Computed values

* Ge₂SbTe₂Se (space group Pm): r2SCAN+rVV10 density of states within about 0.4 eV of the Fermi level 0.221 states/eV per atom, energy of mixing from Ge2SbSe3 and Ge2SbTe3 in the P21/m structure 5.259 meV/atom
* NbPd₉Ag₂ (space group P4/mmm), Pt_Pd (site 1 of 4), 1 in 18: HSE03 density of states within about 0.4 eV of the Fermi level 0.584 states/eV per atom
* Ga4Al4N7As (space group Cm), Zn substituting for Al (site 1 of 4), 1 in 8: HSE density of states within about 0.4 eV of the Fermi level 0.013 states/eV per atom
* Ba₂Au₃AgGa₄ (space group C222), Ca_Ba, 1 in 6: GGA-PBEsol density of states within about 0.4 eV of the Fermi level 0.510 states/eV per atom
* UReB₃ (space group P6₃/mmc): DFT-LDA density of states within about 0.4 eV of the Fermi level 0.715 states/eV per atom
* Y₅Ge₃ (space group Fmmm), As_Ge (9-fold site), 1 in 12: r²SCAN density of states within about 0.4 eV of the Fermi level 0.893 states/eV per atom
* Cu₅AuSn₂ (space group Amm2): BLYP density of states within about 0.4 eV of the Fermi level 0.266 states/eV per atom
* Sr₂Pd₄AuGa₃ (space group P4̄m2), Zn_Ga (5-fold site), 16.7% Zn: HSEsol density of states within about 0.4 eV of the Fermi level 0.367 states/eV per atom
* TaWMo₅ (space group I4mm), V_Mo⁰ (site 4 of 5), 35-atom cell: r²SCAN density of states within about 0.4 eV of the Fermi level 0.558 states/eV per atom
* SrPtZn (space group Pnma): OFR2 density of states within about 0.4 eV of the Fermi level 0.350 states/eV per atom
* TiWCo3Al3 (space group P-4m2): HSE density of states within about 0.4 eV of the Fermi level 0.258 states/eV per atom, spin polarisation near the Fermi level -17.78 %, largest spin moment on one atom 2.142 μB
* Y₄Ag (space group I4/mmm): GGA-PBEsol density of states within about 0.4 eV of the Fermi level 1.381 states/eV per atom